First-principles data

Q: What does ωB97X-D3(BJ) give for the insertion reaction ZrF4 + SiCl2 → Zr(SiCl2F)F3 in the gas phase?
A: The Hirshfeld (stockholder) charge of zirconium in the product is 0.81 e and the Hirshfeld (stockholder) charge of silicon in the product is 0.28 e.